Simulation summary

According to MACE-MPA-0 (machine-learned potential), Ti2ZrZn in P4mm has an elastic constant C44 of 70.16 GPa, a Poisson's ratio (Hill average) of 0.340, a longitudinal speed of sound in a polycrystal of 5.033 km/s, a transverse speed of sound in a polycrystal of 2.480 km/s and an elastic Debye temperature of 316.7 K. At the DFT-PBEsol level, InGa4Sb2As3 in R3m shows an elastic constant C44 of 27.24 GPa, a Poisson's ratio (Hill average) of 0.279, a Vickers hardness (empirical estimate) of 4.428 GPa, a longitudinal speed of sound in a polycrystal of 4.175 km/s, a transverse speed of sound in a polycrystal of 2.313 km/s and an elastic Debye temperature of 258.6 K.